First-principles data

formula	symmetry	functional	energy of the top of the occupied d states [eV]
Pd3Se8	R-3, #148	r2SCAN	-1.92
NaPt6Ge4	P-6m2, #187	r2SCAN	-1.90
Pd7Se2	P2_1/c, #14	r2SCAN	-0.93